First-principles data

Crystal  Space group  Case  Method  Remark  Result
gallium nitride  -  Mo interstitial, charge +1, spin 1/2, about C3v symmetry, nucleus: Ga with 4 N at 1.93 to 1.95 Å, 3.78 Å from the atom with the most spin, mean of 3 alike  DD-PBE0 on HSE06 geometries  -  integrated spin magnetization in the atom's Voronoi volume 0.003 electrons
clean AlN(10-10) surface  -  O atom (bonded to C, and to Al of the surface; O-C 1.33 Å, O-surface Al 1.77 Å; one of 2 alike) of intact adsorbed W(CO)6, surface concentration Γ = 1.08 nm⁻²  r2SCAN on r2SCAN+rVV10 geometries  at best metastable, as a reacted form is lower; a bond of the surface opens  ground-state partial charge on O from Bader analysis -1.38 e; atoms-in-molecules (AIM) charge on O with the core vacancy present and its charge counted -0.81 e; Bader electrons gained by the adsorbate upon core-hole creation (overestimates the charge transfer) 0.29; initial-state O 1s CLS range over like atoms (max − min) 0.32 eV
amorphous Ga-Zn oxide (Ga:Zn = 1:5)  -  O atom (bonded to 4 Zn at 1.90 to 2.32 Å), defect-free, quenched sample 3  HSE06 on r2SCAN geometries  such values missed their lab check; a learned potential made the glass  oxygen-17 quadrupolar coupling C_Q 2.99 MHz
InGaZnO₄ with an amorphous structure  -  reaction Ga-O + HCl → Ga-Cl + H-O of one molecule with one Ga-O bond, representative Ga–O bond of 1.92 Å, attacked Ga 5-coordinated by O, leaving O bonded to 1 Ga, 2 Zn and 1 In at 102°, 105° and 109° to the bond  r2SCAN+rVV10  a learned potential made the glass; other bonds change too; the molecule falls apart with no barrier; the attacked bond doesn't fully break; includes a lasting rearrangement of the glass  zero-point energy correction to the reaction energy (relative to the free gas and the empty glass) 0.18 eV
reaction Ru(C2H5)Cp(CO)* → Ru(C2H5)(CO)* + (Cp)* on Ru(10-11)  -  -  harmonic transition-state theory on optB88-vdW//rev-vdW-DF2  the same calculation in rev-vdW-DF2 missed its lab check on barriers; a bond is so stretched that an adsorbate may be little more than its pieces; only an estimate, as no saddle converged  log10 of the forward rate constant in s⁻¹ at 200 °C 11.9; log10 of the forward rate constant in s⁻¹ at 300 °C 12.0; log10 of the forward rate constant in s⁻¹ at 400 °C 12.1
amorphous CaMgSi2O6  -  reaction Ca-O + NH3 → Ca-NH2 + H-O of one molecule with one Ca-O bond, mean over 3 typical bonds  r2SCAN+rVV10  this method missed its lab check on reaction energies; a learned potential made the glass; the search is unsure in glasses with a metal; many such bonds gave no path; at some sites the attacked bond doesn't fully break; at some sites it includes a lasting rearrangement of the glass  reaction energy relative to the gas-phase molecule and the pristine glass (negative = exothermic) 1.53 eV
GB diffusion of Cl in fcc Rh, Σ9 (114)[1-10] symmetric tilt boundary  -  -  r2SCAN  this method missed its lab check; may depend on the cell's width  activation energy difference relative to bulk diffusion, along the easiest direction -0.97 eV; ΔQ + E_seg for the direction of lowest activation energy, with ΔQ = Qgb − Q_bulk -1.92 eV
clean Y₂O₃(111) slab with the bixbyite structure  -  reaction Y* + 3 HCl(g) + en(g) → Y vacancy holding 3 H + YCl3(en)(g) (en = ethylenediamine) at a top Y atom (originally bonded to 5 O), surface area of 1.94 nm² per cell  ωB97M-V//r2SCAN+rVV10  not checked against measurements  energy change of the overall reaction per etched atom -2.53 eV
ZrH₂Cl₂···SiH₃Cl product complex formed by gas-phase ligand exchange between ZrHCl₃ and SiH₄  -  spin singlet  r2SCAN-D4//ωB97X-D3(BJ)  not checked against measurements  ΔH_298 with respect to the isolated reactants 94.8 kJ mol⁻¹
Me-amd adsorbed on Si-terminated NiSi2(111) precovered with 5.2 CH3 per nm²  -  1.15 nm² cell, Me-amd: N,N'-dimethylacetamidinate  RPBE//rev-vdW-DF2  the same calculation in rev-vdW-DF2 missed its lab check on clean surfaces  energy of formation from CH₄(g), NH₃(g) and H₂(g) 5.87 eV; change in E_ads with respect to the pristine surface (positive = less strongly bound) 0.97 eV
Zr substituting for Al at the Σ5 (310)[001] symmetric tilt grain boundary in θ-CuAl2  -  substituting for Al 1.6 Å from the boundary plane, one solute atom per 0.91 nm²  r2SCAN  not checked against measurements  segregation energy relative to a substitutional site in bulk CuAl₂ (negative = favorable segregation) 0.12 eV
near-interface V_As in a pseudomorphic In₀.₅Al₀.₅As/In₀.₅Ga₀.₅As(001) heterostructure  -  depth in In₀.₅Ga₀.₅As = 3.7 Å relative to interface 1, first-shell neighbours 2×Ga, 2×In  HSE06  one site in one model; one charge is only metastable; the defect moves or rebonds away from this site; not converged with the cell's size; this method missed its lab check  (-2/-3) charge transition level above the VBM of In₀.₅Al₀.₅As 1.21 eV; E_CBM(In₀.₅Al₀.₅As) − ε(-2/-3) 0.12 eV
an extra Zr atom in amorphous Ta39Al14N47  -  relaxed from the largest voids, mean over sites  PBEsol on r2SCAN geometries  not checked against measurements; a learned potential made the glass  solution energy referenced to bulk Zr -0.80 eV
hexagonal lanthanum oxide  P-3m1  Co dopant on a La site, spin-polarized, total moment 4 μB at charge state 0 and 3 μB at charge state -1  DD-r2SCAN  the host also self-traps holes; such values missed their lab check  emission FWHM at 0 K for hole capture in charge state -1 0.56 eV
zinc blende Zn0.67Mg0.33O with S on 8.33% of the anion sites  -  stress-free, one quasi-random Zn32Mg16O44S4 cell  r2SCAN+rVV10  -  average Bader charge per Zn atom 1.23 e; average Bader charge per Mg atom 1.73 e; average Bader charge per O atom -1.43 e; average Bader charge per S atom -1.00 e
exchange reaction WH(CH₃)₅(g) + SiH₄(g) → WH₂(CH₃)₄(g) + SiH₃CH₃(g)  -  -  ωB97X-D3(BJ)  -  reacting W-C bond length in reactant 1 2.13 Å; Mayer bond order of the reacting W-C bond in the first reactant 1.08; first reactant's Hirshfeld charge on tungsten 0.58 e; length of the reacting Si–H bond in the second reactant 1.48 Å; MBO of the reacting Si–H bond in reactant 2 0.96; Si Hirshfeld charge (reactant 2) 0.29 e